{"compound": "K1 Na1 O7 P2 Zn1", "space_group": "P21/c", "method": "r²SCAN", "per-atom electron population of the occupied K(3p) states": 6.0, "occupied K 3p band centre relative to the VBM [eV]": -11.19, "per-atom electron population of the occupied Zn(3d) states": 9.9, "occupied Zn 3d band centre relative to the VBM [eV]": -3.83, "per-atom electron population of the occupied P(3p) states": 1.1, "occupied P 3p band centre relative to the VBM [eV]": -5.00}
{"compound": "As1 Ba6 Br3 Se2", "space_group": "C2/m", "method": "r2SCAN+rVV10", "per-atom electron population of the occupied Se(4p) states": 5.4, "DOS-weighted average of E − EF over occupied Se 4p states [eV]": -3.88, "per-atom electron population of the occupied Br(4p) states": 5.8, "DOS-weighted average of E − EF over occupied Br 4p states [eV]": -6.22}
{"compound": "elemental silicon (Si)", "space_group": "Pbam", "method": "r²SCAN", "per-atom electron population of the occupied Si(3p) states": 2.8, "occupied Si 3p band centre relative to the VBM [eV]": -3.43}
{"compound": "Al1 Bi3 S6", "space_group": "Cmc21", "method": "r2SCAN+rVV10", "per-atom electron population of the occupied Bi(6s) states": 2.0, "occupied Bi 6s band centre relative to the VBM [eV]": -9.70, "per-atom electron population of the occupied Bi(6p) states": 2.1, "per-atom electron population of the occupied Al(3p) states": 1.7, "per-atom electron population of the occupied S(3p) states": 4.7, "occupied S 3p band centre relative to the VBM [eV]": -2.10}